Crystal; Case; Method; Remark; Result
N on O's site with added H near the interface of amorphous Al2O3 on β-Ga2O3(-201); 3.3 Å inside β-phase Ga₂O₃ from interface #1; TASK; "one site in one model; the same calculation in HSE06 missed its lab check"; (+2/0) trap energy level above the β-Ga₂O₃ valence band (ET − EV) 0.23 eV
bare iridium (111) substrate; "band of the antisymmetric Si-C stretch of CH3 bonded to Si (mixed with the rock of CH3 bonded to Si; 2 modes per cell) at the reacting site before the step Cl* + SiMe3* → SiMe3Cl (earlier: SiMe3Cl dissociates at its bond to Cl), slab model with a cell area of 1.0 nm²"; r²SCAN+rVV10; -; "mean internuclear distance r of the bonds taking part in the stretch 1.881 Å; Cartesian harmonic force constant k coupling the two atoms along their bond 13.6 eV/Å²; contribution of the assigned motion to the band 53 %"